First-principles data

Within DFT (PBE), Al₃Ga₂InN₆ (P3m1) is found to have a lowest optical-branch frequency at the BZ center (negative for an imaginary mode) of 67.92 cm⁻¹.

Ag₂Li₂SeTe (P4mm) was studied in PBE+D3, where its lowest optical-branch frequency at the BZ center (negative for an imaginary mode) equals 53.21 cm⁻¹.

tantalum dioxide fluoride (TaO₂F) (P4/mmm) (-2.4% strain applied along the [001] axis) was studied in PET-MAD-S 1.6 (machine-learned potential), where its lowest optical-branch frequency at the BZ center (negative for an imaginary mode) equals -120.8 cm⁻¹.

AlGaPSb (Pmm2) (-1% (010) biaxial strain) was studied in DFT (PBEsol), where its lowest optical-branch frequency at the BZ center (negative for an imaginary mode) equals 69.06 cm⁻¹.

Within DFT (PBE), α-quartz germanium(IV) oxide (P3₂21) is found to have a lowest optical-branch frequency at the BZ center (negative for an imaginary mode) of 116.2 cm⁻¹.

Within DFT (PBE), InN (F-43m) (-1.5% biaxial strain in the (001) plane) is found to have a lowest optical-branch frequency at the BZ center (negative for an imaginary mode) of 434.5 cm⁻¹.

Within AM05, wurtzite indium monophosphide (P6₃mc) is found to have a lowest optical-branch frequency at the BZ center (negative for an imaginary mode) of 52.12 cm⁻¹.

NiFeV₂S₂ (Pm) was studied in PET-OMat-S (machine-learned potential), where its lowest optical-branch frequency at the BZ center (negative for an imaginary mode) equals 121.5 cm⁻¹.

RbLuAsI (R3m) was studied in DFT (PBEsol), where its lowest optical-branch frequency at the BZ center (negative for an imaginary mode) equals 57.45 cm⁻¹, its average ε∞ equals 6.345 and its static refractive index n(0) averaged over directions equals 2.519.

Within DFT (PBE), IrO2 (P42/mnm) (+0.5% biaxial strain in the (110) plane) is found to have a lowest optical-branch frequency at the BZ center (negative for an imaginary mode) of 172.8 cm⁻¹.

Ni₃MnFe₂B₆ (Amm2) was studied in SevenNet-0 (machine-learned potential), where its lowest optical-branch frequency at the BZ center (negative for an imaginary mode) equals 104.0 cm⁻¹.

GeSiN₂O (Cm) was studied in r2SCAN meta-GGA, where its lowest optical-branch frequency at the BZ center (negative for an imaginary mode) equals 216.2 cm⁻¹.